## Zr3CoSi2 (001) surface (Pnma, No. 62), film 10.3 angstroms in thickness
DFT (LDA) results
vacuum work function: 4.3 eV

## Hf2PdCu (110) surface (P4/mmm, No. 123), film 4.6 angstroms in thickness
DFT-HSE06 results
vacuum work function: 4.0 eV

## Rh6NiAl5 (010) surface (Cmmm, No. 65), film 12.6 angstroms in thickness
DFT-HSE06 results
calculated band gap: 0.0 eV

## CaTiO3 (Imma, No. 74), P substituting for O (P_O) (4-fold site), 1 out of 24
DFT-r2SCAN results
calculated max. energy gap near EF: 0.861 eV
calculated gap between the highest occupied and lowest unoccupied levels: 0.861 eV
lab value: undoped CaTiO3 (Pnma): band gap 3.4 eV

## B-type Sc2O3 (C2/m), V substituting for Sc (site 3 of 3), 1 in 12
vdW-DF-cx results
remark: doubtful: it includes the strain energy of another functional's geometry
energy of substitution: 3.6 eV

## TeSe (010) surface (P212121, No. 19), film 9.9 angstroms in thickness
DFT-HSE06 results
remark: doubtful: it includes the strain energy of another functional's geometry
surface formation energy: 0.1 J/m^2

## Co3GaAl3 (R-3m), In substituting for Ga, 1 in 4
DFT-HSE06 results
remark: doubtful: it includes the strain energy of another functional's geometry
energy of substitution: 1.1 eV

## CaNbSi2O7 (C2), neutral O interstitial, 33-atom cell
HISS results
mean density of states in a window of roughly ±0.4 eV centred on EF: 0.237 states/eV per atom